Simulation summary

With r2SCAN+rVV10, we obtain for LaCo2SiAs (space group I4mm) a ΔEf of -0.76 eV atom⁻¹.